Simulation summary

crystal, space group, method, G-modulus [GPa], elastic modulus [GPa]
Sc2TiO5, C2/m, r2SCAN, 73, 191